Simulation summary

Crystal  Symmetry  Case  Theory  Remark  Result
MoGaO4  I41md  neutral Ga-on-Mo antisite, 36-atom cell, from the pure elements  GGA-PBEsol  doubtful  defect formation enthalpy ΔH$_f$ 0.3 eV
RhAu$_3$Cu$_4$  C2/m  -  PET-MAD-S 1.6 (machine-learned potential)  -  G$_{Hill}$ 47.58 GPa; E$_{VRH}$ 128.9 GPa; ν$_{VRH}$ 0.355; longitudinal wave velocity of the polycrystalline aggregate 3.896 km/s; v$_t$ (polycrystal) 1.847 km/s; Debye temperature (elastic) 256.0 K
Ga7As2Sb5  I-4m2  neutral Sb vacancy (site 2 of 3), 28-atom cell, from the pure elements  HSE  doubtful: it includes the strain energy of another functional's geometry  defect formation enthalpy ΔH$_f$ 3.3 eV
In$_2$Ga$_4$As$_5$Sb  Pm  Fe dopant on a Ga site (FeGa) (site 1 of 4), 1 out of 8  r²SCAN  doubtful: the moment doesn't fit the electron count, so bands are partly filled on this k-mesh  net magnetic moment of the simulation cell (spin only) 4.333 μ_B; maximum site-projected spin moment 3.495 μ_B
Ga$_2$Al$_3$As$_3$Sb$_2$  I$\bar{4}$m2  (100)-oriented surface, 6.2 Å thick film  r²SCAN  -  γ$_{surf}$ 0.7 J m-2
ZrTi$_2$NiSi$_4$  Pm  W dopant on a Zr site (WZr), 1 out of 4  r²SCAN  -  a-axis length 5.026 Å; b lattice parameter 3.710 Å; lattice parameter c 6.295 Å; ⟨d$_{NN}$⟩ (dopant site, 14-fold coordination) 2.912 Å; volume change per atom -1.704 %
perovskite YGaO$_3$  Pnma  -  HLE16  -  hole effective mass m$_h$* harmonically averaged over directions 1.402 m₀
Gd2Ge2O7  C2/m  (110) surface, 16.6 Å film  GGA-PBEsol  -  average distance from each atom to its closest neighbor 1.843 Å; z$_{max}$ − z$_{min}$ of the slab's atomic positions 15.55 Å; minimum distance between any two atoms 1.733 Å
CsRb$_3$Pb$_4$Br$_{12}$  Im$\bar{3}$m  -  GGA-PBEsol  -  electron effective mass 0.19 m₀
HgPbO3  R-3  (11-20) surface, 5.8 Å film  DFT-LDA  -  ionization energy 7.1 eV
rock-salt YSe  Fm-3m  neutral Y vacancy, 32-atom cell, Se-rich  DFT-LDA  doubtful: it includes the strain energy of another functional's geometry  defect formation enthalpy ΔH$_f$ -2.6 eV
WGa4  Im-3m  neutral Ga vacancy, 40-atom cell  r²SCAN  doubtful: the moment doesn't fit the electron count, so bands are partly filled on this k-mesh  net magnetic moment of the simulation cell (spin only) 0.547 μ_B; maximum site-projected spin moment 0.057 μ_B